Simulation summary

When Be (beryllium) (P63/mmc) (+1.6% biaxial strain in the (0001) plane, other dimensions held) is calculated with GGA-PBEsol, the frequency of the lowest Γ-point optical mode (negative values denote imaginary frequencies) is 467.9 cm-1. When Ba3ZrTi2S9 (P4mm) is calculated with SevenNet-l3i5 (machine-learned potential), the frequency of the lowest Γ-point optical mode (negative values denote imaginary frequencies) is -81.59 cm-1. We ran PET-OMat-S (machine-learned potential) on Ag3Cu3In2 (Pmm2) and found that its frequency of the lowest Γ-point optical mode (negative values denote imaginary frequencies) is 62.59 cm-1. We ran Stillinger-Weber (force field) on ordered Hg0.5Zn0.5S0.875Se0.125 (P3m1) (-4.5% uniaxial strain along [0001]) and found that its frequency of the lowest Γ-point optical mode (negative values denote imaginary frequencies) is 26.41 cm-1. We ran GFN1-xTB (tight binding) on InGaN2 (P3m1) (-1.2% uniaxial strain along [0001]) and found that its frequency of the lowest Γ-point optical mode (negative values denote imaginary frequencies) is 77.70 cm-1. We ran SevenNet-0 (machine-learned potential) on ordered Zn0.5Hg0.5Se0.5Te0.5 (R3m) and found that its frequency of the lowest Γ-point optical mode (negative values denote imaginary frequencies) is 34.13 cm-1. We ran MACE-MPA-0 (machine-learned potential) on Mg2HfGeO6 (R3) and found that its frequency of the lowest Γ-point optical mode (negative values denote imaginary frequencies) is 140.1 cm-1. When SnSi5 (P3m1) is calculated with GGA-PBE, the frequency of the lowest Γ-point optical mode (negative values denote imaginary frequencies) is 67.37 cm-1. We ran MACE-MPA-0 (machine-learned potential) on GeSi13 (R3m) and found that its frequency of the lowest Γ-point optical mode (negative values denote imaginary frequencies) is 54.62 cm-1. When MgZnO2 (P-4m2) (+0.5% biaxial strain in the (001) plane) is calculated with PET-MAD-S 1.6 (machine-learned potential), the frequency of the lowest Γ-point optical mode (negative values denote imaginary frequencies) is 191.1 cm-1. We ran r²SCAN on CuAu-ordered In0.5Ga0.5Sb (+1.8% shear strain between [100] and [001]) and found that its frequency of the lowest Γ-point optical mode (negative values denote imaginary frequencies) is 46.78 cm-1. When Hf3Ge2 (P63/mmc) is calculated with GGA-PBE, the frequency of the lowest Γ-point optical mode (negative values denote imaginary frequencies) is -31.15 cm-1. We ran MACE-MPA-0 (machine-learned potential) on LuYAl2O6 (P4/mmm) and found that its frequency of the lowest Γ-point optical mode (negative values denote imaginary frequencies) is -94.53 cm-1. When a sheet of ZrCl (-0.8% biaxial strain in its plane) is calculated with GGA-PBEsol, the frequency of the lowest Γ-point optical mode (negative values denote imaginary frequencies) is 73.73 cm-1. We ran MACE-MPA-0 (machine-learned potential) on CdB4Ge (Pmmm) (remark: doubtful: it relaxed to a cell whose proportions differ from the given one's by over 8%) and found that its frequency of the lowest Γ-point optical mode (negative values denote imaginary frequencies) is -223.3 cm-1. We ran MACE-MPA-0 (machine-learned potential) on Hf2TiVO8 (P-42m) and found that its frequency of the lowest Γ-point optical mode (negative values denote imaginary frequencies) is -47.58 cm-1. We ran GGA-PBE on ordered Sc0.5In0.5N (P4/mmm) (-0.75% uniaxial strain along [001]) and found that its frequency of the lowest Γ-point optical mode (negative values denote imaginary frequencies) is 144.8 cm-1. When TaVC2 (P63mc) is calculated with DFT-LDA, the frequency of the lowest Γ-point optical mode (negative values denote imaginary frequencies) is 96.49 cm-1. We ran DFT-LDA on hexagonal GaTe (P63/mmc) and found that its frequency of the lowest Γ-point optical mode (negative values denote imaginary frequencies) is 18.46 cm-1. When 1T-HfS2 (P-3m1) is calculated with PBE+D3(BJ), the frequency of the lowest Γ-point optical mode (negative values denote imaginary frequencies) is 152.7 cm-1. We ran GGA-PBE on NaLuS2 (sodium lutetium sulfide) (R-3m) and found that its frequency of the lowest Γ-point optical mode (negative values denote imaginary frequencies) is 113.0 cm-1. We ran GGA-PBE on ordered Ca0.5Sr0.5ZrO3 (Pmm2) and found that its frequency of the lowest Γ-point optical mode (negative values denote imaginary frequencies) is 77.38 cm-1. When MoSSe (P-6m2) (at 2 GPa) is calculated with PBE+D3(BJ), the frequency of the lowest Γ-point optical mode (negative values denote imaginary frequencies) is 40.76 cm-1. We ran DFT-LDA on YGaN2 (P-4m2) (on the lattice of InGaN2) and found that its frequency of the lowest Γ-point optical mode (negative values denote imaginary frequencies) is 149.2 cm-1. When Tl2Te5 (I4/m) is calculated with PET-OMat-S (machine-learned potential), the frequency of the lowest Γ-point optical mode (negative values denote imaginary frequencies) is 20.04 cm-1. When ordered Hg0.5Zn0.5O (R3m) is calculated with DFT-LDA, the frequency of the lowest Γ-point optical mode (negative values denote imaginary frequencies) is 23.71 cm-1. When ordered Cd0.5Zn0.5Te (R3m) is calculated with MACE-MPA-0 (machine-learned potential), the frequency of the lowest Γ-point optical mode (negative values denote imaginary frequencies) is 32.10 cm-1. When ordered Mg0.5Zn0.5Al2O4 (F-43m) is calculated with SevenNet-0+D3(BJ) (machine-learned potential), the frequency of the lowest Γ-point optical mode (negative values denote imaginary frequencies) is 192.3 cm-1. When CuAl2B6 (C2/m) is calculated with MACE-MPA-0 (machine-learned potential), the frequency of the lowest Γ-point optical mode (negative values denote imaginary frequencies) is -35.56 cm-1. When HgZnSTe (R3m) (at 8 GPa) is calculated with PET-MAD-S 1.6 (machine-learned potential), the frequency of the lowest Γ-point optical mode (negative values denote imaginary frequencies) is 28.08 cm-1. When 4H-zinc sulfide (P63mc) is calculated with r²SCAN, the frequency of the lowest Γ-point optical mode (negative values denote imaginary frequencies) is 57.07 cm-1. When Ti5SnC6 (C2/m) is calculated with GFN1-xTB (tight binding), the frequency of the lowest Γ-point optical mode (negative values denote imaginary frequencies) is 170.9 cm-1.